When α-TiAu (applied [110]–[001] shear of +3.38%) is calculated with r2SCAN, the average DOS within approximately ±0.2 eV of the Fermi level is 0.493 states/eV per atom, the average electron speed at the Fermi level is 4.386 10⁵ m/s, the strain energy is 5.408 meV/atom and the σ_shear is 3.115 GPa.